L12 PrPt3: theory against experiment

Lattice constant a. Calculations give 4.102 Å with PBEsol. Measurements give 4.066 Å (ordered Cu3Au type).